Li4V4Os4SnPb3 [P-43m] / LDA (remark: doubtful: it includes the strain energy of another functional's geometry) / excess enthalpy over a mechanical mixture of F-43m LiVOsSn and F-43m LiVOsPb -0.150 meV/atom